DFT results

Formula & Symmetry & System & Method & Film thickness t between the outermost non-hydrogen atom centers [Å] & Minimum pair distance r_min (H atoms omitted) [Å] \\
\hline
alpha-elemental tin & - & (0 0 1)-oriented surface, H-terminated 6.5 Å slab & GGA-PBEsol & 4.786 & 2.803 \\
4H-germanium & - & (0001)-oriented surface, H-terminated 13.4 Å slab & GGA-PBE & 10.72 & 2.479 \\
zinc-blende SiGe & F-43m & (110) surface, 9.8 Å film, hydrogen-capped & GGA-PBEsol & 7.775 & 2.382 \\
hexagonal diamond elemental silicon & P63/mmc & (10-10)-oriented surface, H-terminated 6.7 Å slab & GGA-PBE & 4.384 & 2.354 \\